First-principles data

formula & symmetry & system & method & remark & result \\
\hline
Ag$_3$Sn & Pmm2 & - & SCAN & doubtful & mean Fermi velocity ⟨v$_F$⟩ 10.17 10⁵ m/s \\
AlGaS$_2$Se & Cm & -0.5% equibiaxial strain in (100) & HSE12 & - & lowest zone-center optical phonon frequency (negative if imaginary) 90.39 cm^-1 \\
Al$_4$As$_4$BiGa & I$\bar{4}$m2 & - & DFT-LDA & - & V/N 24.1 Å³ per atom \\
Al$_5$AsP$_2$Sb$_2$ & R3m & - & HSE06 hybrid DFT & - & calculated direct gap E$_g$,dir 1.375 eV \\